First-principles data

Q: What does r²SCAN give for Rb₂B₃C₁₃ (P6/mmm, No. 191)?
A: The average volume per atom is 14 Å³ per atom.

Q: What does HSE06 give for MgAlSiN3 (Cc)?
A: The calculated energy gap is 5.5 eV.

Task: estimate the r²SCAN result for lead metaborate (PbB₂O₄) (Pbcn, No. 60).
Answer: volumetric mass density 5.55 g/cc, energy relative to competing phases 25 meV per atom and cohesive energy (E_coh) 6.04 eV atom⁻¹
Experimentally, PbB2O4 (phase not stated) has a density of 5.6 g/cm³ (293 K).

Task: estimate the r²SCAN result for α-quartz-type gallium(III) arsenate.
Answer: volumetric mass density 4.20 g/cc, energy relative to competing phases -60 meV per atom and cohesive energy (E_coh) 4.50 eV atom⁻¹
In experiments on GaAsO4 (P3121), the density is 4.2 g/cm³ (hexagonal, calculated from X-ray cell).

Q: What does r²SCAN+U give for CoAs₂O₆ (P3̄1m, No. 162)?
A: The volumetric mass density is 5.66 g/cc and the energy relative to competing phases is -58 meV per atom.

Task: estimate the HSE06 with spin-orbit coupling result for Al3BC3 (R3c).
Answer: minimum direct gap minus fundamental gap from HSE06 with spin-orbit coupling 0.43 eV and spin–orbit lowering of the HSE06 gap Eg 0.00 eV

Q: What does r²SCAN give for CoAuO₂ (P6₃/mmc, No. 194)?
A: The volumetric mass density is 10.92 g/cc, the energy relative to competing phases is -69 meV per atom and the cohesive energy (E_coh) is 4.38 eV atom⁻¹.

Q: What does r²SCAN+rVV10 give for Mg4Ge2Te3 (P63/mmc)?
A: The total magnetic moment per atom is 0.0 μB per atom.

Task: estimate the r²SCAN result for Sr2LaTaO6 (P21/c).
Answer: average volume per atom 15 Å³ per atom

Task: estimate the r²SCAN result for the (101) face of TiNi₁₄Al (P4/mmm, No. 123).
Answer: r2SCAN E_ads(NH₃, molecular) -1.25 eV

Q: What does r²SCAN give for Hf₂Te (P6₃/mmc, No. 194)?
A: The incompressibility is 106 GPa.

Q: What does r²SCAN give for gadolinium zirconate (Gd₂Zr₂O₇) (Fd3̄m, No. 227)?
A: The volumetric mass density is 6.85 g/cc, the energy relative to competing phases is 19 meV per atom and the cohesive energy (E_coh) is 7.32 eV atom⁻¹.

Q: What does r²SCAN+rVV10 give for Rb₂GdScO₄ (P3̄1m, No. 162) (gap: HSE06, wavelength: 589, thickness: 500)?
A: The calculated Kane energy EP of the lowest direct interband transition is 0.09 eV.

Task: estimate the r²SCAN+rVV10 result for the (011) face of RbSiF₅ (P2₁2₁2₁, No. 19) (remark: perhaps lowered by a distortion).
Answer: surface energy σ 0.3 J/m²

Task: estimate the r²SCAN result for Ag8WSb7Te16 (R-3m).
Answer: volumetric mass density 7.31 g/cc, energy relative to competing phases 72 meV per atom, cohesive energy (E_coh) 2.70 eV atom⁻¹ and N(EF) 0.17 per eV per atom

Task: estimate the r²SCAN+U+rVV10 result for Na₇Fe₉O₁₈ (P1̄, No. 2).
Answer: formation energy per atom -1.7 eV atom⁻¹

Task: estimate the r²SCAN+rVV10 result for LiTlCd₂Te₄ (Pmn2₁, No. 31).
Answer: formation energy per atom -0.5 eV atom⁻¹

Task: estimate the r²SCAN+rVV10 result for BaCdSiTe₄ (I222, No. 23).
Answer: volumetric mass density 5.26 g/cc, energy relative to competing phases 12 meV per atom and cohesive energy (E_coh) 3.44 eV atom⁻¹

Task: estimate the r²SCAN result for Zr5Pb2B8 (P3m1).
Answer: formation energy per atom -0.7 eV atom⁻¹

Q: What does RPBE give for the (0001) surface of Ca2Fe9Al8 (R-3m)?
A: The non-dissociative N₂ adsorption energy with the RPBE functional is -1.14 eV.

Q: What does the study of doping limits (r²SCAN, against HSE06's band edges) give for barium copper sulfide fluoride (BaCuSF) (P4/nmm, No. 129)?
A: The depth of the n-type pinning level below the bottom of the conduction band is 1.86 eV, the VBM-referenced Fermi energy at the hole-doping limit is -0.43 eV and the larger of the doping-limit offsets EC − E_lim(n) and E_lim(p) − EV is 1.86 eV.

Q: What does HSE06 give for Sr₂C₃ (C2/m, No. 12)?
A: The calculated energy gap is 1.6 eV.

Task: estimate the r²SCAN result for germanium diarsenide (GeAs₂) (Pbam, No. 55).
Answer: G 14 GPa and tensile modulus 34 GPa

Task: estimate the HSE06 result for K₄Pd₃S₂ (P3̄m1, No. 164).
Answer: calculated minimum direct band gap 0.34 eV